Compound & Space group & Case & Functional & Result \\
\hline
OZr$_2$ & P312 & (2-1-12) face & r2SCAN meta-GGA & surface energy 1.83 J/m² \\
NbP$_{18}$Sb$_{18}$Sc$_{35}$ & P3m1 & - & r2SCAN meta-GGA & K$_0$ 86 GPa \\
Cu$_3$Mg$_2$Y$_3$ & P6$_3$/mcm & - & r2SCAN meta-GGA & density 4.93 g/cm3; formation energy ΔE$_{cp}$ relative to the most competing phases 28 meV per atom; cohesive energy (E$_{coh}$) 3.63 eV/atom; total DOS at the Fermi energy 0.82 per eV per atom \\
Mg4InGa7Sn4N16 & I-4 & - & r2SCANh & V/N 12.7 A^3/atom \\